{"formula": "shorted metal-ferroelectric-metal structure of Pca2_1 Hf0.5Zr0.5O2(001) with Mo(110) as top and bottom electrodes", "case": "8 cation planes thick, ordered alloy, bcc Mo strained to fit the film, abrupt single-domain model, polarization counted from cubic fluorite, with Nb in place of all the outermost cations and 1/2 O added for each outermost cation at its top interface", "xc": "r2SCAN+rVV10", "remark": "not checked against measurements; such voltages were far off in lab checks, mostly with the wrong sign", "built-in voltage Vbi (top minus bottom electron barrier, D = 0) [V]": 0.39}
{"formula": "a shorted capacitor of polar (Pca21) Hf0.5Zr0.5O2 (111) between Pt(111) electrodes", "case": "6 cation planes thick, ordered alloy, fcc Pt strained to fit the film, abrupt single-domain model, polarization counted from cubic fluorite, with Nb in place of all the outermost cations and 1/2 O added for each outermost cation at its top interface", "xc": "r2SCAN+rVV10", "remark": "not checked against measurements; an electrode reconstructed; rough, as the potential in the film isn't linear; such voltages were far off in lab checks, mostly with the wrong sign", "built-in voltage Vbi (top minus bottom electron barrier, D = 0) [V]": -0.51}